Computed values

crystal & space group & case & theory & remark & formation enthalpy [eV] \\
\hline
Pd14FeNb & P4/mmm, no. 123 & neutral V_Pd defect (site 3 of 5), 32-site supercell, all Δμ = 0 relative to the elemental phases & r²SCAN+rVV10 & - & 1.82 \\
Rb$_2$LaBiS$_4$ (rubidium lanthanum bismuth sulfide) & P2/m & $\mathrm{Bi_{La}}^{×}$ defect, 32-atom cell, μ$_i$ = μ$_i$(pure element) & MACE-MPA-0 (machine-learned potential) & - & 4.53 \\
CoTeBr & Cm & $\mathrm{V_{Co}}^{×}$ defect, 36-atom cell, μ$_i$ = μ$_i$(pure element) & PET-OMat-S (machine-learned potential) & doubtful: it includes the strain energy of another functional's geometry & 0.96 \\
Cs$_2$MgCdP$_2$ (cesium magnesium cadmium phosphide) & P$\bar{4}$m2 & $\mathrm{Cs_{i}}^{×}$ defect, 24-atom cell, μ$_i$ = μ$_i$(pure element) & r²SCAN & - & 3.87 \\
Co$_2$AuS$_4$ (cobalt gold sulfide) & I4$_1$/amd & $\mathrm{V_{Co}}^{×}$ defect, 28-atom cell, μ$_i$ = μ$_i$(pure element) & r²SCAN & - & 3.50 \\
CaIn2TiO6 & R3 & neutral Ca interstitial, 40-atom cell, from the pure elements & GGA-PBEsol & - & 0.75 \\
Mn-Fe-Co-Ni compound MnFe$_4$CoNi$_2$ & P2/m & $\mathrm{Mn_{Ni}}^{×}$ defect, 32-atom cell, μ$_i$ = μ$_i$(pure element) & r²SCAN & doubtful: it includes the strain energy of another functional's geometry & 0.96 \\
Ir-Co-Pt compound Ir$_2$CoPt & R3m & $\mathrm{V_{Ir}}^{×}$ defect (next to 9 Ir and 3 Pt), 36-atom cell, μ$_i$ = μ$_i$(pure element) & GGA-PBEsol & - & 1.60 \\
BaFeS$_2$O$_8$ & P$\bar{3}$ & $\mathrm{V_{O}}^{×}$ defect (4-fold site), 36-atom cell, μ$_i$ = μ$_i$(pure element) & r²SCAN+rVV10 & doubtful: it includes the strain energy of another functional's geometry & 3.00 \\
Na2TiTeO6 & R-3 & neutral Ti-on-Te antisite, 40-atom cell, from the pure elements & r²SCAN+rVV10 & - & -2.93 \\
RbBeF3 & P212121 & neutral H interstitial, 40-atom cell, from the pure elements & GGA-PBEsol & - & 2.39 \\
Cs$_2$GeSe$_4$ & P$\bar{1}$ & $\mathrm{V_{Ge}}^{×}$ defect, 28-atom cell, μ$_i$ = μ$_i$(pure element) & WC & doubtful: it includes the strain energy of another functional's geometry & 1.89 \\